crystal & symmetry & expt. & method & remark & calculated band gap [eV] \\
\hline
Na$_2$MnO$_3$ & C2/m, #12 & - & hybrid DFT (HSE06) & - & 3.90 \\
Os$_2$Ge$_3$ & P$\bar{4}$c2, #116 & - & GW (G0W0 from r2SCAN) & - & 1.19 \\
Li2HgSnSe4 & I-42m & Li2HgSnSe4 (Pmn21): band gap 1.93 eV (single crystal) & hybrid DFT (HSE06) & - & 1.75 \\
Ba$_8$Bi$_4$O$_{17}$ & Cm, #8 & - & an optimally tuned hybrid with spin-orbit coupling & - & 2.21 \\
PrInTe2 & R-3m & - & r2SCAN+rVV10 & 4f levels left out & 0.00 \\
ZnBe$_2$Te$_3$ & Imm2, #44 & - & hybrid DFT (HSE06) & - & 2.67 \\
V$_6$O$_{13}$ & C2/m, #12 & V6O13 (phase not stated): band gap 0.12 eV (100 K, insulating phase, approximate, angle-integrated photoemission gap, soft X-ray photoemission) & hybrid DFT (HSE06) & - & 0.00 \\
NiVO$_4$ & C2/c, #15 & - & hybrid DFT (HSE06) & - & 2.19 \\
CaHgZn$_2$S$_4$ & I$\bar{4}$2m, #121 & - & GW (G0W0 from HSE06) & - & 3.18 \\
Mg$_2$TeSe & P$\bar{4}$m2, #115 & - & hybrid DFT (HSE06) & - & 2.82 \\
BaRh$_2$Cu & R$\bar{3}$m, #166 & - & DFT (r2SCAN) & - & 0.00 \\
olivine-type CaYGaO$_4$ & Pnma, #62 & - & hybrid DFT (HSE06) & - & 5.37 \\